Calculated properties

Q: What does DFT (LDA) give for Y2Sb(100) in P4/nmm (4.4 Å film) (remark: doubtful)?
A: The mean density of states in a window of roughly ±0.2 eV centred on EF is 1.522 states/eV per atom.

As measured, CaO (Fm-3m) has a mean surface energy of 1.31 J/m² (296 K, total surface energy, heat of solution).
Task: estimate the DFT-PBEsol result for CaO(10-11) in P6_3/mmc (8.3 Å film).
Answer: E_surf 1.25 J m⁻²

Measurements on CdIn2Se4 (α, P-42m) find a band gap of 1.51 eV (indirect, absorption edge).
Task: estimate the r2SCAN+rVV10 result for CdIn2Se4 in Fmm2.
Answer: computed widest band gap in the vicinity of the Fermi level 1.270 eV and computed HOMO-LUMO gap 1.270 eV

Task: estimate the MACE-MPA-0 (machine-learned potential) result for Fe3RhPd2 in Cmmm.
Answer: formation energy -0.03 eV per atom

Q: What does DFT-PBEsol give for Ag3PS3 in R3c?
A: The hole effective mass mh* harmonically averaged over directions is 0.520 m0 and the largest normal-mode wavenumber at the simulation cell's Brillouin-zone center is 423.3 cm⁻¹.

Q: What does DFT-PBEsol give for the (010) surface of MgNi2As in Cmcm (4.8 Å film)?
A: The E_surf is 1.16 J m⁻².

Task: estimate the MS2 result for Ru2VSi in P4_2/mmc.
Answer: mean density of states in a window of roughly ±0.4 eV centred on EF 0.441 states/eV per atom, spin polarisation near the Fermi level 44.28 % and max. atomic spin moment ms 1.144 μ_B

Task: estimate the PBEsol+D3(BJ) result for GaAsO4(110) in C222_1 (5.0 Å film).
Answer: computed smallest direct gap 3.746 eV